Computed values

According to DFT (PBE), Ta2OsIrSi2 [Pmn21] has a mass density of 14.79 g/cm3, a formation energy with respect to competing phases of 1 meV/atom, an atomisation energy per atom of 7.54 eV/atom and a Fermi-level density of states of 0.59 per eV per atom.
At the DFT (r2SCAN) level, Li7N2F [P63mc] shows a calculated min. direct gap of 0.95 eV.
At the DFT (r2SCAN) level, CaCdZn [P63/mmc] shows an atomic volume of 23.6 A^3/atom.
According to r2SCAN+rVV10, Mn4CrS5 [Cmc21] has a net magnetization of 0.00 μB/atom.